First-principles data

An O atom (bonded to 1 In, 1 Ga and 1 Zn; 3.16 Å from the defect) at an O vacancy (charge +2; the missing O was bonded to 1 In, 1 Ga and 1 Zn; nearest metals Zn at 2.3 Å, In at 2.6 Å, Ga at 2.7 Å, Zn at 3.2 Å and In at 3.4 Å) in amorphous InGaZnO4 was studied in r2SCAN (remark: not checked against measurements; a learned potential made the glass; without the cell's charged background, about 0.2 eV higher per unit of positive charge; with the core hole its sign may differ), where its initial-state O 1s binding-energy shift (relative to its element's mean in the defect-free film) equals 0.04 eV and its initial-state O 1s binding-energy shift (relative to the same atom without the defect) equals 0.15 eV.

Within r2SCAN, an O atom (bonded to 1 In and 3 Zn; 3.63 Å from the defect) at an O vacancy holding one H (charge +1; as H on metal; the missing O was bonded to 1 Ga and 3 Zn; nearest metals Ga at 1.7 Å, Zn at 1.9 Å, Zn at 2.5 Å, Zn at 2.6 Å and Zn at 3.2 Å) in amorphous oxide with a metal composition of In:Ga:Zn = 1:1:4 (remark: not checked against measurements; a learned potential made the glass; includes a lasting rearrangement of the glass; without the cell's charged background, about 0.2 eV higher per unit of positive charge; with the core hole its sign may differ) is found to have an initial-state O 1s binding-energy shift (relative to its element's mean in the defect-free film) of -0.29 eV and an initial-state O 1s binding-energy shift (relative to the same atom without the defect) of 0.03 eV.

Within r2SCAN, an O atom (bonded to 1 In, 1 Ga and 1 Zn; 3.90 Å from the defect) at interstitial H (charge +1; as a hydroxyl; nearest metals Zn at 2.4 Å, Zn at 2.4 Å, In at 2.5 Å, Zn at 2.8 Å and In at 2.9 Å) in amorphous oxide with a metal composition of In:Ga:Zn = 5:1:6 (remark: not checked against measurements; a learned potential made the glass; without the cell's charged background, about 0.2 eV higher per unit of positive charge; with the core hole its sign may differ) is found to have an initial-state O 1s binding-energy shift (relative to its element's mean in the defect-free film) of 0.50 eV and an initial-state O 1s binding-energy shift (relative to the same atom without the defect) of 0.06 eV.

An O atom (bonded to 1 Ga and 2 Zn; to 2 Ga and 1 Zn without the defect; 3.40 Å from the defect) at interstitial H (charge +1; as a hydroxyl; nearest metals Ga at 2.4 Å, Ga at 2.4 Å, Ga at 2.7 Å, Ga at 2.8 Å and Ga at 3.2 Å) in amorphous In-Ga-Zn oxide (In:Ga:Zn = 1:2:1) was studied in r2SCAN (remark: not checked against measurements; a learned potential made the glass; includes a lasting rearrangement of the glass; without the cell's charged background, about 0.2 eV higher per unit of positive charge; with the core hole its sign may differ), where its initial-state O 1s binding-energy shift (relative to its element's mean in the defect-free film) equals -0.30 eV and its initial-state O 1s binding-energy shift (relative to the same atom without the defect) equals -0.41 eV.